Task: estimate the DFT (r2SCAN) result for the 151Eu nuclear gamma resonance (NGR) spectrum of triclinic KEu(SO4)2 (space group P-1).
Answer: chemical isomer shift of europium with respect to EuF3 0.0 mm/s

Task: estimate the DFT (r2SCAN) result for the 151Eu nuclear gamma resonance (NGR) spectrum of tetragonal Eu2TeF2 (space group I4/mmm).
Answer: chemical isomer shift of europium with respect to EuF3 -13.6 mm/s, quadrupolar coupling constant at the Eu nucleus 6.28 mm/s, Eu-site Vzz 5.00 ×10²¹ V/m² and quadrupole asymmetry parameter for europium 0.00

Q: What does DFT (r2SCAN) give for the 151Eu nuclear gamma resonance (NGR) spectrum of monoclinic EuFe2(SeO3)4 (space group P2/m)?
A: The chemical isomer shift of europium with respect to EuF3 is -7.5 mm/s.

Q: What does DFT (r2SCAN) give for the 151Eu nuclear gamma resonance (NGR) spectrum of monoclinic KEu(SO4)2·H2O (space group P21/c)?
A: The chemical isomer shift of europium with respect to EuF3 is 0.4 mm/s.

Q: What does DFT (r2SCAN) give for the 151Eu nuclear gamma resonance (NGR) spectrum of trigonal EuMn2O3 (space group P-3m1)?
A: The chemical isomer shift of europium with respect to EuF3 is -7.5 mm/s, the quadrupolar coupling constant at the Eu nucleus is -20.61 mm/s, the Eu-site Vzz is -16.4 ×10²¹ V/m² and the quadrupole asymmetry parameter for europium is 0.00.

Task: estimate the DFT (r2SCAN) result for the 151Eu nuclear gamma resonance (NGR) spectrum of rhombohedral Eu2(SO4)3 (space group R-3c).
Answer: chemical isomer shift of europium with respect to EuF3 1.0 mm/s

Task: estimate the r2SCAN+rVV10 result for the 151Eu nuclear gamma resonance (NGR) spectrum of tetragonal EuZnCl4 (space group I41/a).
Answer: chemical isomer shift of europium with respect to EuF3 -14.4 mm/s, quadrupolar coupling constant at the Eu nucleus -1.04 mm/s, Eu-site Vzz -0.83 ×10²¹ V/m² and quadrupole asymmetry parameter for europium 0.00

Task: estimate the r2SCAN+rVV10 result for the 151Eu nuclear gamma resonance (NGR) spectrum of triclinic C8H8EuNO9 (space group P-1).
Answer: chemical isomer shift of europium with respect to EuF3 0.7 mm/s

Task: estimate the r2SCAN+rVV10 result for the 151Eu nuclear gamma resonance (NGR) spectrum of monoclinic EuCl3 (space group P21/m).
Answer: chemical isomer shift of europium with respect to EuF3 -2.2 mm/s

Q: What does r2SCAN+rVV10 give for the 151Eu nuclear gamma resonance (NGR) spectrum of tetragonal Cs2EuCl4 (space group I4/mmm)?
A: The chemical isomer shift of europium with respect to EuF3 is -12.9 mm/s, the quadrupolar coupling constant at the Eu nucleus is -2.19 mm/s, the Eu-site Vzz is -1.75 ×10²¹ V/m² and the quadrupole asymmetry parameter for europium is 0.00.

Task: estimate the DFT (r2SCAN) result for the 151Eu nuclear gamma resonance (NGR) spectrum of rhombohedral EuMn(CO3)2 (space group R-3).
Answer: chemical isomer shift of europium with respect to EuF3 -14.2 mm/s, quadrupolar coupling constant at the Eu nucleus -8.43 mm/s, Eu-site Vzz -6.71 ×10²¹ V/m² and quadrupole asymmetry parameter for europium 0.00

Task: estimate the DFT (r2SCAN) result for the 151Eu nuclear gamma resonance (NGR) spectrum of tetragonal EuSi2 (space group I41/amd).
Answer: chemical isomer shift of europium with respect to EuF3 -8.6 mm/s, quadrupolar coupling constant at the Eu nucleus -3.42 mm/s, Eu-site Vzz -2.72 ×10²¹ V/m² and quadrupole asymmetry parameter for europium 0.01

Q: What does DFT (r2SCAN) give for the 151Eu Mössbauer spectrum of LiEu2H4 (space group I4/mmm)?
A: The chemical isomer shift of europium with respect to EuF3 is -9.6 mm/s, the quadrupolar coupling constant at the Eu nucleus is -2.02 mm/s, the Eu-site Vzz is -1.61 ×10²¹ V/m² and the quadrupole asymmetry parameter for europium is 0.00.

Task: estimate the DFT (r2SCAN) result for the 151Eu nuclear gamma resonance (NGR) spectrum of monoclinic Eu2VO4 (space group C2/m).
Answer: chemical isomer shift of europium with respect to EuF3 -8.7 mm/s

Task: estimate the r2SCAN+rVV10 result for the 151Eu nuclear gamma resonance (NGR) spectrum of monoclinic C4H5EuN2O7S (space group P21/c).
Answer: chemical isomer shift of europium with respect to EuF3 0.9 mm/s

Task: estimate the DFT (r2SCAN) result for the 151Eu nuclear gamma resonance (NGR) spectrum of melilite-type Eu2MgSi2O7.
Answer: chemical isomer shift of europium with respect to EuF3 -14.3 mm/s, quadrupolar coupling constant at the Eu nucleus -15.30 mm/s, Eu-site Vzz -12.2 ×10²¹ V/m² and quadrupole asymmetry parameter for europium 0.05

Q: What does DFT (r2SCAN) give for the 151Eu Mössbauer spectrum of EuAuIn2 (space group Cmcm)?
A: The chemical isomer shift of europium with respect to EuF3 is -9.7 mm/s, the quadrupolar coupling constant at the Eu nucleus is 11.58 mm/s, the Eu-site Vzz is 9.21 ×10²¹ V/m² and the quadrupole asymmetry parameter for europium is 0.58.

Task: estimate the r2SCAN+rVV10 result for the 151Eu nuclear gamma resonance (NGR) spectrum of monoclinic K5EuTaP4 (space group Cc).
Answer: chemical isomer shift of europium with respect to EuF3 -10.9 mm/s, quadrupolar coupling constant at the Eu nucleus -16.63 mm/s, Eu-site Vzz -13.2 ×10²¹ V/m² and quadrupole asymmetry parameter for europium 0.48

Task: estimate the r2SCAN+rVV10 result for the 151Eu Mössbauer spectrum of EuBiSb (space group Cmcm).
Answer: chemical isomer shift of europium with respect to EuF3 -10.1 mm/s, quadrupolar coupling constant at the Eu nucleus 2.60 mm/s, Eu-site Vzz 2.07 ×10²¹ V/m² and quadrupole asymmetry parameter for europium 0.77

Q: What does r2SCAN+rVV10 give for the 151Eu nuclear gamma resonance (NGR) spectrum of orthorhombic EuAg2SnSe4 (space group I222)?
A: The chemical isomer shift of europium with respect to EuF3 is -13.9 mm/s, the quadrupolar coupling constant at the Eu nucleus is -5.02 mm/s, the Eu-site Vzz is -3.99 ×10²¹ V/m² and the quadrupole asymmetry parameter for europium is 0.10.

Task: estimate the DFT (r2SCAN) result for the 151Eu nuclear gamma resonance (NGR) spectrum of triclinic EuMoO4Cl (space group P-1).
Answer: chemical isomer shift of europium with respect to EuF3 0.3 mm/s

Task: estimate the r2SCAN+rVV10 result for the 151Eu Mössbauer spectrum of Cs2EuI2Cl2 (space group I4/mmm).
Answer: chemical isomer shift of europium with respect to EuF3 -13.1 mm/s, quadrupolar coupling constant at the Eu nucleus 7.14 mm/s, Eu-site Vzz 5.68 ×10²¹ V/m² and quadrupole asymmetry parameter for europium 0.00

Task: estimate the r2SCAN+rVV10 result for the 151Eu nuclear gamma resonance (NGR) spectrum of trigonal EuRe2O8 (space group P-3m1).
Answer: chemical isomer shift of europium with respect to EuF3 -10.3 mm/s, quadrupolar coupling constant at the Eu nucleus 13.32 mm/s, Eu-site Vzz 10.6 ×10²¹ V/m² and quadrupole asymmetry parameter for europium 0.00

Q: What does r2SCAN+rVV10 give for the 151Eu nuclear gamma resonance (NGR) spectrum of rhombohedral Eu3US6 (space group R-3)?
A: The chemical isomer shift of europium with respect to EuF3 is -7.4 mm/s, the quadrupolar coupling constant at the Eu nucleus is -8.91 mm/s, the Eu-site Vzz is -7.09 ×10²¹ V/m² and the quadrupole asymmetry parameter for europium is 0.06.

Task: estimate the r2SCAN+rVV10 result for the 151Eu Mössbauer spectrum of EuBr3·6H2O (space group P2/c).
Answer: chemical isomer shift of europium with respect to EuF3 0.7 mm/s

Q: What does DFT (r2SCAN) give for the 151Eu nuclear gamma resonance (NGR) spectrum of orthorhombic Eu(OH)At (space group Pnma)?
A: The chemical isomer shift of europium with respect to EuF3 is -13.5 mm/s, the quadrupolar coupling constant at the Eu nucleus is 21.18 mm/s, the Eu-site Vzz is 16.9 ×10²¹ V/m² and the quadrupole asymmetry parameter for europium is 0.68.

Task: estimate the DFT (r2SCAN) result for the 151Eu nuclear gamma resonance (NGR) spectrum of tetragonal Eu2SiO3Cl2 (space group I4/m).
Answer: chemical isomer shift of europium with respect to EuF3 -14.3 mm/s, quadrupolar coupling constant at the Eu nucleus 22.37 mm/s, Eu-site Vzz 17.8 ×10²¹ V/m² and quadrupole asymmetry parameter for europium 0.65

Task: estimate the DFT (r2SCAN) result for the 151Eu nuclear gamma resonance (NGR) spectrum of orthorhombic EuCuIn4 (space group Cmcm).
Answer: chemical isomer shift of europium with respect to EuF3 -10.6 mm/s, quadrupolar coupling constant at the Eu nucleus 6.96 mm/s, Eu-site Vzz 5.54 ×10²¹ V/m² and quadrupole asymmetry parameter for europium 0.33

Q: What does DFT (r2SCAN) give for the 151Eu nuclear gamma resonance (NGR) spectrum of tetragonal EuCu6P2 (space group P4/mmm)?
A: The chemical isomer shift of europium with respect to EuF3 is -9.7 mm/s, the quadrupolar coupling constant at the Eu nucleus is -0.32 mm/s, the Eu-site Vzz is -0.26 ×10²¹ V/m² and the quadrupole asymmetry parameter for europium is 0.00.

Task: estimate the DFT (r2SCAN) result for the 151Eu nuclear gamma resonance (NGR) spectrum of monoclinic Cs2EuF5 (space group C2/m).
Answer: chemical isomer shift of europium with respect to EuF3 2.2 mm/s

Q: What does DFT (r2SCAN) give for the 151Eu nuclear gamma resonance (NGR) spectrum of tetragonal Eu2Be2GeO7 (space group P-421m)?
A: The chemical isomer shift of europium with respect to EuF3 is 1.1 mm/s.

Q: What does DFT (r2SCAN) give for the 151Eu nuclear gamma resonance (NGR) spectrum of monoclinic EuI3O9 (space group P21/c)?
A: The chemical isomer shift of europium with respect to EuF3 is 0.7 mm/s.